Calculated properties

N at the Σ9 (221)[1-10] symmetric tilt grain boundary in bcc Mo, one solute atom per 0.89 nm²
functional: DFT-PBEsol
remark: the same calculation in r2SCAN missed its lab check
segregation energy from an interstitial site in bulk Mo (negative if bound) (most stable site): -2.35 eV

SiMe3(OEt) adsorbed on hydroxylated anatase TiO2(001), with 4.7 terminal OH per nm², coverage 0.78 per nm², intact
functional: r2SCAN+rVV10
remark: the real surface's reconstruction is left out
deformation energy of the surface: 0.08 eV
deformation energy of the adsorbate: 0.05 eV
interaction energy of the deformed adsorbate and surface: -1.05 eV
nonlocal dispersion term of the adsorption energy: -0.39 eV

gas-phase bond fission of CHFBrI yielding CFBrI + H
functional: CCSD(T)//ωB97X-D3(BJ)
remark: not checked against measurements
bond dissociation energy at 0 K: 4.05 eV

sublimation 1/2 Ti2(C6H12O2)2(dmae)4(s) → TiC14H32N2O4(g) (C6H12O2 has SMILES CC(C)([O-])C(C)(C)[O-]), molecular crystal, space group P-1, 1 formula unit per primitive cell
functional: r2SCAN+rVV10//rev-vdW-DF2
remark: the same calculation in rev-vdW-DF2 missed its lab check on differences between like compounds
static sublimation energy (no vibrations): 124.7 kJ/mol
sublimation enthalpy at 298 K (estimated as the static energy minus 2RT): 119.7 kJ/mol

Sb5 cluster adsorbed on monolayer WSe2, lowest form found, unreacted with the surface
functional: rev-vdW-DF2
remark: the same calculation in r2SCAN+rVV10 missed its lab check
binding energy per atom against isolated adatoms (positive if bound): 2.12 eV
energy to detach one atom as an isolated adatom: 1.55 eV
binding energy per atom against free atoms (positive if bound): 2.42 eV
energy to split into adsorbed clusters of 3 and 2 atoms: 2.12 eV

H-terminated Si(111) with one H per top-layer Si atom, etch step (*Si)3SiH + HBr(g) → (*Si)3SiBr + H2(g) (HBr replacing H), 1.15 nm² cell
functional: rev-vdW-DF2//r2SCAN+rVV10
remark: not checked against measurements
adsorption energy before reaction (negative if bound): -0.14 eV
reaction energy (from the separated reactants to the separated products): -0.96 eV
reaction energy (from the separated reactants to the adsorbed products, before desorption): -1.00 eV
desorption energy of the gaseous product: 0.04 eV

a-Al2O3 (7.2 OH/nm²), methanesulfonic acid adsorbed, 1.11 nm² cell
functional: transition-state theory on ωB97M-V//r2SCAN+rVV10
remark: not checked against measurements; one patch of a glass that a learned potential made; the slab has a lower form
Arrhenius activation energy of molecular desorption (250 °C): 1.37 eV
log10 of the rate constant of molecular desorption in s⁻¹ (150 °C): 2.1
log10 of the rate constant of molecular desorption in s⁻¹ (250 °C): 5.3
log10 of the rate constant of molecular desorption in s⁻¹ (350 °C): 7.4
log10 of the rate constant of molecular desorption in s⁻¹ (450 °C): 8.9

first saddle point along the Ge–Sn bond-breaking path for GeH2(OH)-SnH3 (GeSn cluster model) + F⁻ in water, 3 further explicit waters, etchant at 1 mol/L, direct path with no adduct; at this point: Ge-F forms and Ge-Sn breaks
functional: B3LYP-D4/C-PCM
Ge-Sn distance (bond to the leaving group): 3.089 Å
magnitude of the imaginary frequency: 81 cm-1
Ge-F distance (forming bond): 1.829 Å
angle between the forming bond and the bond to the leaving group: 81 degrees

Al (Fm-3m), Pb on Al's site at the intrinsic stacking fault on (111)
functional: r2SCAN (VASP)
relaxation volume (far from the fault): 16.5 Å³

gas-phase reaction AlHI2 → AlI + HI
functional: r2SCAN+rVV10//PBE0-D3(BJ)
remark: the same calculation in ωB97M-V missed its lab check
reaction enthalpy at 298 K: 218.9 kJ/mol

α-quartz O2Si (P3_221), C-Mg pair (C_{O}–Mg_{Si}), charge -1, spin 1/2, about C1 symmetry, nucleus: O with 2 Si at 1.60 to 1.65 Å, 2.83 Å from the atom with the most spin
functional: r2SCAN on HSE06 geometries
quadrupole coupling eQVzz/h of ¹⁷O: -5.69 MHz
net spin on the atom (in its Voronoi cell): 0.008 electrons

cleavage of the Al–N(CH3)2 bond in adsorbed Al(N(CH3)2)Cl2, yielding AlCl2* + N(CH3)2*, on Al/Sc-terminated Al3Sc(111)
functional: optB88-vdW//rev-vdW-DF2
remark: this method puts whole depositions too far uphill
reaction energy (each species adsorbed separately): 0.42 eV

F⁻-induced Ge–Si bond scission in the SiGe model cluster Ge(SiH3)(OH)2-SiH3 in water, 6 further explicit waters, etchant at 1 mol/L, direct path with no adduct
functional: B3LYP-D4/C-PCM
remark: this method missed its lab check; ωB97M-V's barriers for Ge and SiGe are far above those from measured etch rates
Gibbs energy rise at 25 °C (between the two points that set ωB97M-V's barrier): 135.9 kJ/mol

CH3CH(CH3)NCHCH3 adsorbed on the Al/Ni-terminated NiAl(110) surface
functional: r2SCAN+rVV10//rev-vdW-DF2
remark: the same calculation in rev-vdW-DF2 missed its lab check on binding energies
harmonic free energy of adsorption at 10 Pa (200 °C): 0.23 eV
harmonic free energy of adsorption at 10 Pa (300 °C): 0.50 eV
harmonic free energy of adsorption at 10 Pa (400 °C): 0.76 eV

short-circuited thin-film capacitor of (001)-oriented P4mm PbTiO3 contacted by the SrO planes of two SrRuO3(001) electrodes, 17 cation planes thick, ending in TiO2, cubic perovskite SrRuO3 strained to fit the film, abrupt single-domain model
functional: r2SCAN+rVV10
remark: not checked against measurements; sensitive to spin; carriers spilled into the film in r2SCAN+rVV10, so barriers and fields reflect a pinned band edge, not the interface
electric displacement field in the film's middle: 43.2 μC/cm²

amorphous SiBCN containing 8 atomic percent hydrogen (modeled as Si28B24N54C8H10), one H2 molecule, at one cell's bottleneck, in a ring of 4 Si, 3 B and 7 N atoms, centred 1.89 Å from the nearest atom of the undisturbed glass, closest contact H to N 1.93 Å, at the transition state
functional: r2SCAN+rVV10
remark: the glass is a bond-switching model; for the intact gas, which may also react with the glass
harmonic wavenumber of the guest with the glass held still (highest mode): 4400 cm-1
harmonic wavenumber of the guest with the glass held still (2nd highest mode): 1080 cm-1
harmonic wavenumber of the guest with the glass held still (3rd highest mode): 700 cm-1
harmonic wavenumber of the guest with the glass held still (4th highest mode): 550 cm-1
harmonic wavenumber of the guest with the glass held still (5th highest mode): 450 cm-1